{"formula": "diffusion of the interstitial C along the coincidence interface of RuAl(110) with Ti-terminated TiN(111)", "case": "13:21 supercell match, relative rotation 11.3°, with the strain (1.7% and -1.2%) applied to TiN", "xc": "RPBE", "remark": "the same calculation in r2SCAN missed its lab check; an idealized interface", "defect segregation energy, E_seg, from the RuAl bulk to the boundary (negative for attraction) [eV]": -1.64}
{"formula": "diffusion of the pair of substitutional S and a vacancy on Ru sites along the coincidence interface of RuAl(110) with Ti(0001)", "case": "10:18 coincidence cell, rotation angle 5.3°, Ti strained by -2.2% and -4.2%", "xc": "r2SCAN", "remark": "this method missed its lab check; an idealized interface; metastable, as the host can rebuild around the defect; the defect's lowest form includes an antisite, and might come apart", "defect segregation energy, E_seg, from the RuAl bulk to the boundary (negative for attraction) [eV]": -1.06}